First-principles data

According to r2SCAN+rVV10, a neutral C interstitial (C_{i}) in tetragonal CoPt6Sn (space group P4/mmm) (32 atoms/cell) (remark: doubtful) has a total spin moment m_s of the cell of 1.325 Bohr magnetons.

According to HSE06, In replacing Ga (In_{Ga}) in tetragonal VRh3Ga2 (space group P4/mmm) (1 out of 8) has a DOS within ~0.4 eV of E_F of 0.404 states/eV per atom.